Simulation summary

Calculations on Na₂LiPaS₄ (space group P2/m) with DFT (r2SCAN) yield a minimum Pa–S interatomic distance of 2.55 Å, a minimum Li–S interatomic distance of 2.62 Å and a minimum Na–S interatomic distance of 2.82 Å. With DFT (r2SCAN), we obtain for MgTaPt2 (space group Pmm2) a minimum Mg–Pt interatomic distance of 2.73 Å and a minimum Ta–Pt interatomic distance of 2.78 Å.